First-principles data

[rev-vdW-DF2] reaction Co(iPr-amd)2* → Co(iPr-amd)* + iPr-amd* on Co/Si-terminated CoSi(100), iPr-amd: N,N'-diisopropylacetamidinate (remark: this method missed its lab check; close to its periodic image, so may depend on the cell's size; no saddle was found on the path): maximum energy along the proposed reaction path, relative to the adsorbed reactant = 0.00 eV, highest energy on the proposed pathway, relative to the vapour-phase reactant = -4.35 eV
[rev-vdW-DF2] the reaction cyclo[C(CH3)(O)CHCCHCH]* + O* → cyclo[C(CH3)(O)CHCCCH]* + OH* on Rh(100) (remark: not checked against measurements): ΔrE for separately adsorbed species = 0.09 eV
[HSE06-D3(BJ) on r2SCAN+rVV10 geometries] one N atom on free-standing monolayer 1H-MoS2 with O in place of one S of the upper face, at its deepest site (remark: bonds of the sheet break open): M_tot (spin) = 1 Bohr magnetons, computed band gap at Γ for a periodic sheet of 81 atoms = 1.41 eV
[LAK on r2SCAN geometries] amorphous InGaZnO_x (In/Ga/Zn molar ratio 1/3/6), O atom (bonded to 1 In and 3 Zn; 2.75 Å from the defect) at an O vacancy (charge 0; the missing O was bonded to 1 Ga and 3 Zn; nearest metals Ga at 1.6 Å, Zn at 1.6 Å, Zn at 2.1 Å, Zn at 2.4 Å and Ga at 3.4 Å) (remark: such values missed their lab check; a learned potential made the glass): C_Q (e²qQ/h) of ¹⁷O = 2.60 MHz
[rev-vdW-DF2] (0001) face of 4H-SiC fully covered with OH, one on each surface Si atom, ordered monolayer of the aminosilane C10H12F5NSi (O-H* + R-SiMe2(NMe2) → O-SiMe2R* + HNMe2, R = pentafluorophenyl), 2.44 molecules per nm², 1 per cell (remark: not checked against measurements; on the hexagonally stacked one of this polytype's two terraces): reaction energy per molecule relative to the uncoated surface and gas-phase molecules (negative = favorable) = 0.27 eV, areal reaction energy ΔE/A (uncoated surface and gas as reference, ΔE < 0 favorable) = 0.7 eV/nm²
[HSE06 ΔSCF on r2SCAN+rVV10 geometries] ZrO2(-111) (monoclinic, hydroxylated, bridging OH at 4.5 nm⁻²), O atom (bonded to C, and to Zr of the surface) of intact adsorbed CoCp(CO)2, coverage 0.75 per nm² (remark: its lab check passed, but had no case like this; less sure, as electrons probably drifted into a level that the hole pulls down): BE(O 1s) relative to E_vac of the surface prior to adsorption (single-line experimental calibration) = 538.71 eV, O 1s relative binding energy (substrate line set to zero) = 4.08 eV
[binary-encounter-Bethe (BEB) theory on Hartree-Fock orbitals with an ωB97M-V threshold] gaseous Ga(NH2), name: amidogallium (remark: this method missed its lab check): total electron ionization (EI) cross-section maximum = 5.89 Å²
[r2SCAN+rVV10] hydroxylated (-111) face of monoclinic-phase HfO2 with singly coordinated OH at 2.3 nm⁻² and bridging OH at 2.3 nm⁻², loss peak (mostly the O-H stretch of OH bonded to Hf) in the infrared difference spectrum (after less before, reacting groups only, field normal to the surface, 20 cm-1 line width) of the step O-H* + MoOCl4 → O-MoOCl3* + HCl, 1.3 nm² cell (remark: such values missed their lab check in r2SCAN+rVV10; other bonds also changed, which the equation doesn't show; the product may have lower forms): harmonic wavenumber = 3809 cm-1
[DD-PBE0 on HSE06 geometries] GaP (gallium phosphide), point defect W_Ga, charge +1, spin 1, about Td symmetry, nucleus: P with 4 Ga at 2.35 to 2.37 Å, 5.94 Å from the atom with the most spin, mean of 12 alike (remark: the isotropic part lacks core polarization): A_iso(³¹P) = 4.16 MHz, b(³¹P) (A∥ = a + 2b) = 0.86 MHz
[RPBE//rev-vdW-DF2] N(CH3)2 group transfer from adsorbed Al(N(CH3)2)F2 to the Al-terminated NiAl(100) surface leaving adsorbed AlF2: barrier height from the adsorbed reactant to the transition state = 0.78 eV, apparent activation energy relative to the gas-phase reactant = -1.24 eV
[r2SCAN+rVV10] clean RuAl(110) surface, surface Ru atom (bonded to 6 Al and 4 Ru, and to Pt of the adsorbate; level with the adsorbate-free surface's top heavy atom) beside intact adsorbed Pt(MeCp)Me3, coverage 1.00 per nm² (remark: partly dissociated, with a bond stretched by over 18%; at best metastable, as a reacted form is lower): min. Ru-Al bond distance = 2.54 angstrom, largest bonded Ru–Al distance = 2.65 angstrom, lower end of the Ru–Ru bond-length range = 2.92 angstrom, longest Ru–Ru bond length = 3.07 angstrom, d(Ru–Pt_ads) = 2.57 angstrom
[LC-ωPBE-D3(BJ)/SMD//B3LYP-D4] OH⁻-mediated Si–N bond breaking in the Si(OH)3-NHSi(NH2)3 cluster model of silicon nitride in water, 3 further explicit waters, etchant at 1 mol/L, an alternative to the lowest path found, associative path (remark: this method missed its lab check; ωB97M-V's Si-N barriers are far below those from measured etch rates): ΔG‡(25 °C, largest rise from reactants or any earlier minimum) = 57.5 kJ mol⁻¹